compound & case & theory & remark & result \\
\hline
dissociation of adsorbed CH3CHC into adsorbed CH2CHC and H on Ru(10-11) & - & r2SCAN+rVV10//rev-vdW-DF2 & not checked against measurements & reaction energy for separately adsorbed reactants and products -0.60 eV \\
bare Mo(110) & reaction hexyne → C6H9* + H* (by C-H scission; hexyne = 3-hexyne), 1.12 nm² cell & r2SCAN+rVV10 & not checked against measurements & annealed-surface reaction energy, separated reactants to adsorbed products -4.54 eV \\